Simulation summary

According to rev-vdW-DF2//r2SCAN+rVV10, the reaction O-H* + MoO2Cl2 → O-MoO2Cl* + HCl at a full inhibitor layer of trimethoxy(propyl)silane (bound by Si(nPr)(OMe)3 + H* → SiC5H13O2* + CH4O; 1.8 per nm²), less one molecule per cell, on TiN(111), with a full layer of O in the places of the next N, and H on one O in three (1.62 nm² cell) (remark: not checked against measurements; from a constrained structure, not a true saddle; the products lie above the transition state) has a transition-state energy (relative to the separated reactants) of -0.52 eV and a shift of the transition-state energy by the inhibitor (inhibited less uninhibited surface, each at its best site) of -0.33 eV.

At the r2SCAN+rVV10 level, the reaction H* + H* → H2(g) (recombinative desorption) at the two atoms of one dimer (Ge-H and Ge-H) on H-covered Si0.75Ge0.25(001)-2×1, strained to the lattice of Si (−1.0%) (2.36 nm² cell) (remark: one random arrangement of the alloy) shows a zero-point correction to the activation barrier of -0.11 eV and a zero-point correction to the reaction energy (to the separated products) of -0.14 eV.

According to LAK on r2SCAN geometries, an O atom (bonded to 3 Ga; 2.42 Å from the defect) at an O vacancy holding one H (charge -1; as H on metal; the missing O was bonded to 3 Ga; nearest metals Ga at 1.3 Å, Ga at 1.6 Å, Ga at 2.6 Å, Ga at 3.5 Å and Ga at 3.5 Å) in amorphous Ga2O3 (remark: such values missed their lab check; a learned potential made the glass; metals trap two of the electrons, and in HSE06 such forms are almost never as stable as charge +1) has a quadrupole coupling C_Q of ¹⁷O of 5.52 MHz.

According to scalar-relativistic CCSD(T), an isolated neutral Ar–Zn atom pair (pair energy minus the sum of the isolated-atom energies, lowest state found) (remark: not checked against measurements) has an interaction energy (1.1 Å apart) of 54.67 eV, an interaction energy (1.2 Å apart) of 36.92 eV, an interaction energy (1.3 Å apart) of 25.01 eV, an interaction energy (1.4 Å apart) of 17.08 eV, an interaction energy (1.5 Å apart) of 11.80 eV and an interaction energy (1.6 Å apart) of 8.292 eV.

At the r²SCAN level, wurtzite GaN with 25% Zn and 25% Si on the cation sublattice (zero external stress, random alloy modelled by one Ga24Zn12Si12N48 SQS) (remark: the same calculation in r2SCAN+rVV10 missed its lab check) shows an optical permittivity perpendicular to c of 5.23 and an optical permittivity along c of 5.39.

At the ωB97M-V/C-PCM//B3LYP-D4 with no outer waters and a literature proton hydration energy level, the protolytic equilibrium [TiCl3(OH)(H2O)2] ⇌ [TiOCl3(H2O)2]⁻ + H⁺ in aqueous medium (remark: the same calculation in ωB97M-V/SMD missed its lab check) shows a pKa at 25 °C of -5.6.

At the PBE0-D4//rev-vdW-DF2 level, the sublimation 1/2 Zr2(C8H13O3)2(OiPr)6(s) → ZrC17H34O6(g) (C8H13O3 has SMILES CC([O-])=CC(=O)OC(C)(C)C) (crystalline molecular solid, P-1 symmetry, primitive-cell Z = 2) (remark: the same calculation in rev-vdW-DF2 missed its lab check on differences between like compounds) shows a static sublimation energy (no vibrations) of 152.2 kJ/mol and a sublimation enthalpy at 298 K of 148.2 kJ/mol.

At the r²SCAN level, aluminum-site bismuth in ordered In0.125Al0.875N (Cm) (ordered alloy, Wyckoff position 2a, coordinated by 4 N at an average distance of 1.91 Å) shows a Bader charge of the Bi atom (defect charge +2) of 1.91 e, a Bader charge of the Bi atom (defect charge +1) of 1.63 e, a Bader charge of the Bi atom (defect charge 0) of 1.44 e and a Bader charge of the Bi atom (defect charge -1) of 0.95 e.

According to r2SCAN+rVV10 on r2SCAN geometries, one impact of a neutral 50 eV Ar atom on rearranged form of amorphous SiO2 with F (incident along the normal, aimed at a point 0.1 Å from the middle of the widest gap between the top atoms, on a line that passes 1.84 Å from F 0.5 Å below the top and 1.56 Å from O 1.2 Å below the top, slab at 0 K, at the moment of the greatest force on the projectile) (remark: not checked against measurements; one trajectory, not a mean; a learned potential made the glass) has a potential energy (relative to the slab at rest and the projectile far away) of 20.49 eV.

According to PBEsol on r2SCAN+rVV10 geometries, a substrate-free ZrO2 film with a thickness of 8 cation layers, cut parallel to the (110) plane of the polar Pca21 crystal (polar c axis, coverage of 1 H2O per 37 Å² on each face) (remark: not checked against measurements) has an energy relative to the bulk monoclinic (P21/c) phase and free H2O at 0 K of 254.6 meV per cation and an energy of the crystal that it was cut from relative to the bulk monoclinic (P21/c) phase of 52.3 meV per cation.

According to PBEsol with spin-orbit coupling, 2D SnSe (monolayer, SnS prototype) (strained by +2% along armchair and clamped along zigzag, atoms relaxed from a polar structure) (remark: not checked against measurements) has a valence band maximum relative to the vacuum above (at 0.80 of the way from Γ to X) of -4.258 eV and a conduction band minimum relative to the vacuum above (at 0.84 of the way from Γ to Y) of -3.633 eV.

At the ωB97M-V//ωB97X-D3(BJ) level, the electron-induced heterolysis Ga(OAc)2 → Ga(OAc)⁺ + OAc⁻ in the gas phase (remark: not checked against measurements) shows a thermochemical threshold energy at 0 K of 8.05 eV.

According to harmonic transition-state theory on RPBE//rev-vdW-DF2, the CH3N* → CH3* + N* step on the Si-terminated PtSi(011) slab (axes b < a < c) (remark: the surface itself rearranges) has a log10 of the forward rate constant in s⁻¹ (200 °C) of -11.6, a log10 of the forward rate constant in s⁻¹ (300 °C) of -7.3, a log10 of the forward rate constant in s⁻¹ (400 °C) of -4.3 and a log10 of the backward rate constant in s⁻¹ (300 °C, per site at unit coverages) of -8.6.

At the r²SCAN level, a Zn atom (bonded to 5 O; 3.65 Å from the defect) at interstitial H (charge +1; as a hydroxyl; nearest metals Ga at 2.4 Å, Ga at 2.4 Å, In at 2.9 Å, In at 3.1 Å and Ga at 3.1 Å) in amorphous phase of In-Ga-Zn-O with 2:2:1 cation stoichiometry (remark: not checked against measurements; a learned potential made the glass; without the cell's charged background, about 0.2 eV higher per unit of positive charge; with the core hole its sign may differ) shows an initial-state Zn 1s binding-energy shift (relative to its element's mean in the defect-free film) of 0.15 eV and an initial-state Zn 1s binding-energy shift (relative to the same atom without the defect) of 0.13 eV.

According to harmonic transition-state theory on optB88-vdW//rev-vdW-DF2, Ni(CO)2(a) → Ni(CO)(a) + CO(a), NiSi(111), Ni/Si termination (remark: the same calculation in rev-vdW-DF2 missed its lab check on barriers; no saddle was found on the path) has a log10 of the forward rate constant in s⁻¹ (200 °C) of 10.8, a log10 of the forward rate constant in s⁻¹ (300 °C) of 11.1, a log10 of the forward rate constant in s⁻¹ (400 °C) of 11.4 and a log10 of the backward rate constant in s⁻¹ (300 °C, per site at unit coverages) of 8.4.

According to PBEsol, a Va_Pd center in orthorhombic palladium monosilicide (Pnma) (remark: the same calculation in r2SCAN missed its lab check on diffusion in compounds) has an effective formation energy (stoichiometric crystal at 300 °C) of 0.95 eV.